H2S adsorbed on silicon (100)-(2×1) with one OH and one H on every dimer, the OH groups lined up on the same side of the row, coverage 0.85 per nm², intact
functional: r2SCAN+rVV10
remark: not checked against measurements
adsorption energy (negative if bound): -0.42 eV

amorphous In-Ga-Zn oxide (In:Ga:Zn = 2:1:1), Zn atom (neighbours O at 1.97, 2.01, 2.03 and 2.18 Å; nearest metal Ga at 2.98 Å; 2.59 Å from the defect) at interstitial H (charge 0; as H on metal; nearest metals Ga at 1.9 Å, Zn at 2.6 Å, Ga at 2.7 Å, Ga at 2.8 Å and In at 2.9 Å)
functional: LAK on r2SCAN geometries
remark: a learned potential made the glass; the isotropic part lacks core polarization; this form is never the stable one in HSE06
isotropic ⁶⁷Zn hyperfine coupling: -9.6 MHz
principal ⁶⁷Zn hyperfine value (smallest in size): -9.3 MHz
principal ⁶⁷Zn hyperfine value (middle in size): -9.7 MHz
principal ⁶⁷Zn hyperfine value (largest in size): -9.8 MHz